DFT results

When the band of the Si-O stretch of OH bonded to Si (mixed with the bend of OH bonded to Si; motion of the slab's own bonds; the higher in wavenumber of 2 such; one mode per cell) at the reacting site before the step O-H* + O-Hf(NEtMe)3* → (O)2Hf(NEtMe)2* + HNEtMe (earlier: Hf(NEtMe)4 binds at O-H and loses NEtMe as HNEtMe) on amorphous SiO2 with 4.1 OH per nm² (1.5 nm² cell) is calculated with rev-vdW-DF2 (remark: such values missed their lab check in r2SCAN+rVV10; one small patch, and a learned potential made the glass), the band position (harmonic approximation) is 935 1/cm.